Calculated properties

- Al3 Cu1 Nb2 (space group #166): N12 GH 149.5 GPa, E_VRH 343.6 GPa, single-crystal elastic constant C11 354.8 GPa, single-crystal elastic constant C12 43.25 GPa, single-crystal elastic constant C13 75.10 GPa, single-crystal elastic constant C33 374.8 GPa
- TiV5C4 (space group P4/m): v2-sregTM N(E) within ~0.2 eV of EF 0.523 states/eV per atom
- Ir1 Mo1 Ni1 (space group #11), -0.5% (001) biaxial strain: r2SCAN longest Ni–neighbour distance in the first coordination sphere 2.793 Å, lattice strain Δd/d0 of the (001) planes 0.496 %
- C1 N1 Nb1 W1 (space group #156), pressurized to 3 GPa: r2SCAN volumetric strain -0.922 %
- Hg1 Li2 S3 Se1 Si1 (space group #8): r2SCAN volume 21.4 Å3/atom
- V2Ti4C3N3 (space group P3m1): PET-OMat-S (machine-learned potential) single-crystal elastic constant C44 91.19 GPa, Poisson's ratio (Voigt–Reuss–Hill average) 0.269, longitudinal wave speed cL in a polycrystal 9.331 km/s, polycrystalline transverse sound velocity 5.244 km/s, Debye temperature ΘD from the average sound velocity 813.3 K
- Au3 V1 (space group #139): MACE-MPA-0 (machine-learned potential) (remark: not the ground state) single-crystal elastic constant C44 58.81 GPa, Poisson's ratio (Voigt–Reuss–Hill average) 0.374, longitudinal wave speed cL in a polycrystal 3.471 km/s, polycrystalline transverse sound velocity 1.555 km/s, Debye temperature ΘD from the average sound velocity 202.4 K
- Au5 Cu5 Sn2 (space group #3), pressurized to 5 GPa: r2SCAN N(E) within ~0.4 eV of EF 0.271 states/eV per atom